Calculated properties

| compound | symmetry | case | method | result |
|---|---|---|---|---|
| Sc$_{3}$IrGa$_{2}$Al$_{3}$ | - | slab model of the (10$\bar{1}$0) surface, about 12 Å thick (on the ordered crystal's own axes), with Si for the outermost Ga | DFT (PBEsol) | average distance from each atom to its closest neighbor 2.613 angstrom; thickness d from the bottommost to the topmost atom 10.14 angstrom; substituent–host NN distance in the slab 2.537 angstrom |
| In$_{2}$PAs | Pmn2$_{1}$ | (010) surface, 17.0 Å film | hybrid DFT (HSE06) | average distance from each atom to its closest neighbor 2.578 angstrom; height difference between the highest and lowest nuclei in the film 15.34 angstrom; smallest interatomic separation 2.554 angstrom |
| Hf$_{2}$ZrC$_{2}$N | P$\bar{3}$m1 | (11$\bar{2}$0) surface, 6.5 Å film | DFT (r2SCAN) | average distance from each atom to its closest neighbor 2.135 angstrom; height difference between the highest and lowest nuclei in the film 4.800 angstrom; smallest interatomic separation 2.105 angstrom |
| W$_{5}$Mo$_{7}$ | C2/m | (100) surface, 6.7 Å film | DFT (r2SCAN) | average distance from each atom to its closest neighbor 2.670 angstrom; height difference between the highest and lowest nuclei in the film 4.329 angstrom; smallest interatomic separation 2.657 angstrom |
| CaRuSn | P4/nmm | (100) surface, 9.0 Å film | DFT (r2SCAN) | average distance from each atom to its closest neighbor 2.733 angstrom; height difference between the highest and lowest nuclei in the film 6.888 angstrom; smallest interatomic separation 2.601 angstrom |
| Hf2NbAg | P4/mmm | (110) surface, 7.1 Å film | DFT (r2SCAN) | average distance from each atom to its closest neighbor 2.859 angstrom; height difference between the highest and lowest nuclei in the film 4.706 angstrom; smallest interatomic separation 2.807 angstrom |
| Ti$_{5}$Te$_{4}$ | I4/m | (110) surface, 7.1 Å film | DFT (r2SCAN) | average distance from each atom to its closest neighbor 2.710 angstrom; height difference between the highest and lowest nuclei in the film 4.866 angstrom; smallest interatomic separation 2.651 angstrom |
| AlB2-type TaB2 | P6/mmm | (10-11) surface, 8.3 Å film | DFT (r2SCAN) | average distance from each atom to its closest neighbor 1.949 angstrom; height difference between the highest and lowest nuclei in the film 6.861 angstrom; smallest interatomic separation 1.703 angstrom |
| Zr$_{2}$CoSi$_{2}$ | C2/m | (010) surface, 5.8 Å film | DFT (r2SCAN) | average distance from each atom to its closest neighbor 2.426 angstrom; height difference between the highest and lowest nuclei in the film 4.061 angstrom; smallest interatomic separation 2.143 angstrom |
| Nb3Ru | - | (010) film, about 9 Å thick ({110} on the underlying cubic axes), with Ta for the outermost Nb | DFT (PBEsol) | average distance from each atom to its closest neighbor 2.675 angstrom; thickness d from the bottommost to the topmost atom 6.767 angstrom; substituent–host NN distance in the slab 2.634 angstrom |
| ScNb2B4 | Immm | (100) surface, 7.8 Å film | DFT (r2SCAN) | average distance from each atom to its closest neighbor 2.043 angstrom; height difference between the highest and lowest nuclei in the film 6.533 angstrom; smallest interatomic separation 1.743 angstrom |
| ThIrBi | - | slab model of the (110) surface, about 7 Å thick, with Y for the outermost Th | DFT (PBEsol) | average distance from each atom to its closest neighbor 2.760 angstrom; thickness d from the bottommost to the topmost atom 5.012 angstrom; substituent–host NN distance in the slab 2.800 angstrom |
| PtPd$_{2}$Te$_{6}$ | R$\bar{3}$ | (10$\bar{1}$0) surface, 8.1 Å film | DFT (r2SCAN) | average distance from each atom to its closest neighbor 2.637 angstrom; height difference between the highest and lowest nuclei in the film 6.842 angstrom; smallest interatomic separation 2.578 angstrom |
| Sn2Se3Te | Pmn21 | sheet, 2 layers | r2SCAN+D3(BJ) | average distance from each atom to its closest neighbor 2.747 angstrom; thickness d from the bottommost to the topmost atom 9.711 angstrom; avg. interlayer spacing 6.333 angstrom |
| Fe2Co5Ni2Si | P4/mmm | (110) surface, 6.9 Å film | DFT (PBEsol) | average distance from each atom to its closest neighbor 2.348 angstrom; height difference between the highest and lowest nuclei in the film 6.088 angstrom; smallest interatomic separation 2.245 angstrom |
| NbCu$_{2}$ | I4/mmm | (100) surface, 5.4 Å film | DFT (r2SCAN) | average distance from each atom to its closest neighbor 2.482 angstrom; height difference between the highest and lowest nuclei in the film 3.933 angstrom; smallest interatomic separation 2.420 angstrom |
| Sc$_{4}$NiCu$_{3}$ | P4/mmm | (110) surface, 4.5 Å film | DFT (r2SCAN) | average distance from each atom to its closest neighbor 2.537 angstrom; height difference between the highest and lowest nuclei in the film 2.401 angstrom; smallest interatomic separation 2.475 angstrom |
| Au$_{2}$Ag$_{7}$Ga$_{2}$ | C2/m | (110) surface, 13.9 Å film | DFT (PBEsol) | average distance from each atom to its closest neighbor 2.670 angstrom; height difference between the highest and lowest nuclei in the film 13.22 angstrom; smallest interatomic separation 2.532 angstrom |
| Cd$_{5}$SSe$_{4}$ | I$\bar{4}$m2 | (100) surface, 4.3 Å film | hybrid DFT (HSE06) | average distance from each atom to its closest neighbor 2.543 angstrom; height difference between the highest and lowest nuclei in the film 2.763 angstrom; smallest interatomic separation 2.454 angstrom |
| BaN$_{6}$ | P2$_{1}$/m | (010) surface, 6.5 Å film | hybrid DFT (HSE06) | average distance from each atom to its closest neighbor 1.389 angstrom; height difference between the highest and lowest nuclei in the film 5.171 angstrom; smallest interatomic separation 1.149 angstrom |
| rock-salt GaTe | Fm$\bar{3}$m | (001) surface, 8.7 Å film | DFT (r2SCAN) | average distance from each atom to its closest neighbor 2.896 angstrom; height difference between the highest and lowest nuclei in the film 6.288 angstrom; smallest interatomic separation 2.852 angstrom |
| MgCdTe2 | Cm | (010) surface, 4.6 Å film | hybrid DFT (HSE06) | average distance from each atom to its closest neighbor 2.735 angstrom; height difference between the highest and lowest nuclei in the film 2.813 angstrom; smallest interatomic separation 2.716 angstrom |
| Sc$_{4}$GaC$_{2}$Sb | P$\bar{6}$m2 | (11$\bar{2}$0) surface, 6.6 Å film | DFT (r2SCAN) | average distance from each atom to its closest neighbor 2.288 angstrom; height difference between the highest and lowest nuclei in the film 5.861 angstrom; smallest interatomic separation 2.102 angstrom |
| Ru$_{2}$Ni$_{2}$Cu | I4/mmm | (110) surface, 5.5 Å film | DFT (r2SCAN) | average distance from each atom to its closest neighbor 2.465 angstrom; height difference between the highest and lowest nuclei in the film 3.616 angstrom; smallest interatomic separation 2.429 angstrom |
| Fr3As | P63/mmc | (0001) surface, 11.3 Å film | DFT (r2SCAN) | average distance from each atom to its closest neighbor 3.822 angstrom; height difference between the highest and lowest nuclei in the film 9.834 angstrom; smallest interatomic separation 3.748 angstrom |
| rutile TiO$_{2}$ | - | (001) surface, 7.4 Å film | DFT (r2SCAN) | average distance from each atom to its closest neighbor 1.872 angstrom; height difference between the highest and lowest nuclei in the film 5.934 angstrom; smallest interatomic separation 1.810 angstrom |
| cubic RbK2P | Fm-3m, no. 225 | (110) slab, t_film = 14.0 Å | hybrid DFT (HSE06) | average distance from each atom to its closest neighbor 3.378 angstrom; height difference between the highest and lowest nuclei in the film 12.28 angstrom; smallest interatomic separation 3.300 angstrom |
| WCr$_{3}$ | - | slab model of the (110) surface, about 8 Å thick, with Mo for the outermost Cr | DFT (PBEsol) | average distance from each atom to its closest neighbor 2.517 angstrom; thickness d from the bottommost to the topmost atom 6.485 angstrom; substituent–host NN distance in the slab 2.521 angstrom |
| CaBe$_{2}$N$_{2}$ | I4/mcm | (100) surface, 8.3 Å film | hybrid DFT (HSE06) | average distance from each atom to its closest neighbor 1.732 angstrom; height difference between the highest and lowest nuclei in the film 7.144 angstrom; smallest interatomic separation 1.507 angstrom |
| Mg$_{6}$Pt$_{5}$Ag | P2/m | (001) surface, 20.5 Å film | DFT (r2SCAN) | average distance from each atom to its closest neighbor 2.704 angstrom; height difference between the highest and lowest nuclei in the film 18.61 angstrom; smallest interatomic separation 2.611 angstrom |
| KLiCu$_{2}$Cl$_{4}$ | I222 | (001) surface, 4.0 Å film | hybrid DFT (HSE06) | average distance from each atom to its closest neighbor 2.317 angstrom; height difference between the highest and lowest nuclei in the film 2.645 angstrom; smallest interatomic separation 2.144 angstrom |
| ScNi$_{2}$Zn | P4/mmm | (110) surface, 8.8 Å film | DFT (r2SCAN) | average distance from each atom to its closest neighbor 2.489 angstrom; height difference between the highest and lowest nuclei in the film 7.020 angstrom; smallest interatomic separation 2.391 angstrom |